Simulation summary

According to PET-OMAD-S (machine-learned potential), orthorhombic La3Si2N3O4 (Immm) has a lowest optical phonon at the zone centre (negative if imaginary) of 99.07 cm⁻¹. According to r2SCAN+rVV10, GeGa4Te7 (P-3m1) has a density of states within about 0.4 eV of the Fermi level of 0.367 states/eV per atom.